{"compound": "tavorite VPO4F", "method": "HSE06", "theoretical E_LUMO − E_HOMO [eV]": 2.866, "maximum atom-resolved spin moment [μ_B]": 0.999}
{"compound": "monoclinic ordered Cd0.75Zn0.25S", "space_group": "Pm, #6", "system": "tellurium incorporated on the sulfur sublattice (site 1 of 8), x_Te = 12.5%", "method": "PBEsol", "theoretical maximum gap around the Fermi energy [eV]": 0.259, "theoretical E_LUMO − E_HOMO [eV]": 0.259}
{"compound": "Cd3Hg3S2Te4", "space_group": "Pm", "system": "neutral Cd vacancy (next to 4 Te), 24-atom cell, from the pure elements", "method": "PET-MAD-S 1.6 (machine-learned potential)", "E_f [eV]": 2.2}
{"compound": "rhombohedral Ag1 Cl5 Na4", "space_group": "R-3m, #166", "system": "(11-20) slab, 7.9-Å-thick slab", "method": "r2SCAN", "remark": "doubtful: it includes the strain energy of another functional's geometry", "surface energy per unit area [J/m^2]": 0.4}